DFT results

Formula	Space group	Case	Method	Remark	Result
amorphous Ga₂O₃ (a-Ga₂O₃)	-	Ga atom (bonded to 4 O at 1.80 to 1.84 Å), sample 4, generated by quenching, no defect introduced	r²SCAN with semicore states	such values missed their lab check; a learned potential made the glass	⁷¹Ga QCC (C_Q) 14.9 MHz
Ru(cyclo[CCHCHCHCH])Cp adsorbed on Al-terminated RuAl(100)	-	-	rev-vdW-DF2	-	shortest Ru-Al distance (adsorbate Ru, surface Al) 2.60 Å; d_min(Ru_ads-Ru_surf) 3.11 Å; shortest C-Al distance (adsorbate C, surface Al) 2.04 Å; longest Ru-C bond length in the adsorbate 2.25 Å; longest intra-adsorbate C-C bond length 1.45 Å
zinc-blende SiGe	F-43m	vacancy of Si next to interstitial F, an ordered alloy, net spin 2 μB at charge -1 and 1 μB at charge -2	HISS	the same atoms are lower as another defect; the spin is unsure	configuration-coordinate difference ΔQ between the q = -1 and q = -2 equilibrium geometries 3.94 amu^½ Å; largest atom displacement on changing charge state, -1/-2 0.52 Å
Cu(100), with half a layer of Cl in fourfold hollows (c(2×2))	-	reaction H2 → H* + H* (on the surface's metal atoms), 1.01 nm² slab cell, gas phase at 10 Pa	transition-state theory on rev-vdW-DF2//r²SCAN+rVV10	r2SCAN+rVV10 missed its lab check on barriers; with estimated vibrations	log10(k/s⁻¹) from the adsorbed state at 250 °C -6.1
amorphous Al₂O₃ bearing 7.2 fluorine atoms per square nanometer	-	surface Al atom (bonded to F and 4 O, and to O of the adsorbate; 1.7 Å below the adsorbate-free surface's top heavy atom) beside intact adsorbed iPrOH, θ = 0.90 nm⁻²	PBEsol ΔSCF on r²SCAN+rVV10 geometries	its lab check passed, but had no case like this; one small patch, and a learned potential made the glass; the surface is metastable, as it has a lower form; its calibration, in a metal, may not carry over	Al 2p3/2 XPS binding energy referred to the vacuum level of the surface before adsorption and calibrated to a single measured peak 81.52 eV
a-Al₂O₃ between two TaN(001) contacts (4.8 extra O/nm²)	-	N atom (bonded to 1 Al at 1.99 Å and 5 Ta at 2.19 to 2.28 Å; in the electrode's outer plane) in a stack	PBEsol ΔSCF on r²SCAN geometries	atoms' shifts narrowly missed their lab check; one small model of the interface; the stack has a lower, rebuilt form	BE(N 1s) from the Fermi level after calibration against a single measured line 397.97 eV; N 1s core-level shift (CLS) with respect to the mean line inside the electrode -0.46 eV; initial-state N 1s CLS (vs. electrode interior average) -0.61 eV; final-state relaxation contribution to the N 1s binding-energy shift with respect to the average line inside the electrode 0.15 eV
zinc-blende AlAs	F-43m	Ir on Al's site	r²SCAN with HSE06 band edges	spin-orbit coupling matters here, and is left out; less sure for a partly filled d or f shell	acceptor ionization energy (-1/0) 1.59 eV; (-1/0) acceptor level below the conduction band 0.49 eV
single Cu adatom on a free-standing h-BN monolayer containing a single N vacancy	-	-	HSE06+rVV10 on r²SCAN+rVV10 geometries	not checked against measurements; leaving the opening costs more	top-to-bottom penetration barrier (Eb) from the as-landed adsorbed state 2.45 eV; Ea for penetration of the sheet from below, from the landing site 2.46 eV
a-SiO₂ with a surface OH coverage of 4.1 per nm²	-	reaction [C4H7O2]* + MoCl5 → Cl* + [C4H7O2]MoCl4 at a full inhibitor layer of butanoic acid (bound by nPrCOOH + OH* → C4H7O2* + H2O; 3.4 per nm²), in-plane cell area 1.45 nm²	HSE06-D3(BJ)//r²SCAN+rVV10	not checked against measurements; an unconfirmed saddle; one patch of a glass that a learned potential made; the slab has a lower form	ETS − E(separated reactants) 0.73 eV; transition-state energy relative to the adsorbed state 2.05 eV
gas-phase dissociation AlH(OEt)⁺ → Al(OEt) + H⁺	-	-	ωB97M-V//ωB97X-D3(BJ)	not checked against measurements	D(0 K) 8.12 eV
O-covered Mo(110) (0.50 ML, threefold sites, 2×1)	-	C atom (bonded to H and 2 C; one of 5 alike) of intact adsorbed aniline, θ = 0.89 nm⁻²	r²SCAN ΔSCF on r²SCAN+rVV10 geometries	not checked against measurements	C 1s CLS after adding the surface's pre-adsorption work function (ref. C in gas-phase aniline, bonded to H and 2 C, non-H neighbours at 1.39 and 1.39 Å) -0.55 eV; initial-state part of the C 1s shift (relative to C bonded to H and 2 C in gaseous aniline, 1.39 and 1.39 Å from its heavy neighbours, after adding the adsorbate-free surface's work function) 1.38 eV; final-state (screening) part of the C 1s shift (relative to C bonded to H and 2 C in gaseous aniline, 1.39 and 1.39 Å from its heavy neighbours, after adding the adsorbate-free surface's work function) -1.93 eV
reaction Ru(C2H5)Cp(CO)2* → Ru(C2H4)Cp(CO)2* + H* on Ru(0001) precovered with 7.5 NH per nm²	-	slab cell with a surface area of 1.59 nm²	rev-vdW-DF2	this method missed its lab check on clean surfaces' barriers	activation barrier relative to the adsorbed reactant 0.97 eV; TS energy vs. gas-phase reactant -0.86 eV; change in apparent activation energy relative to the clean surface, both measured from the gas phase 1.25 eV
gas-phase reaction Al(N(CH3)2)2(CH3O) → Al(N(CH3)2)(CH3O) + N(CH3)2	-	-	a collision-limit estimate on r²SCAN-D4//PBE0-D3(BJ) with Lindemann falloff	not checked against measurements	log10 of an upper bound on the rate constant in s⁻¹ at 300 °C, in 100 Pa of N₂ -11.8
amorphous InZnO_x (In/Zn = 2/1)	-	O atom (bonded to 2 In and 1 Zn; 3.90 Å from the defect) at interstitial H (charge -1; as a hydroxyl; nearest metals In at 2.5 Å, Zn at 2.6 Å, In at 2.7 Å, In at 2.9 Å and In at 2.9 Å)	LAK on r²SCAN geometries	such values missed their lab check; a learned potential made the glass; it may ionize in a larger cell; metals trap two of the electrons, and in HSE06 such forms are almost never as stable as charge +1; includes a lasting rearrangement of the glass	¹⁷O quadrupole coupling constant (C_Q) 5.10 MHz
Al on Si's site in a stack of amorphous SiO₂ between Mo(110) electrodes with 1.8 more O per nm²	-	amorphous SiO₂ region, 3.2 Å away from the last atomic plane of the electrode at interface 1, bonded to 4×O, 8.9×10¹³ cm⁻²	HSE	one site in one model; includes a wider rearrangement of the stack; only its sign was checked against measurements	change in electron barrier height, ΔΦB,n (positive = higher EWF) 0.25 eV
amorphous InGaZnO_x (In/Ga/Zn molar ratio 1/4/1)	-	O atom (bonded to 2 Ga and 1 Zn; 3.61 Å from the defect) at an O vacancy (charge 0; the missing O was bonded to 3 Ga; nearest metals Ga at 1.5 Å, Ga at 1.7 Å, Ga at 2.3 Å, Ga at 3.1 Å and Zn at 3.1 Å)	r²SCAN	such values missed their lab check; a learned potential made the glass; the sign means little, as η is near 1	¹⁷O quadrupole coupling constant (C_Q) 5.12 MHz; asymmetry parameter of the nuclear quadrupole interaction 0.91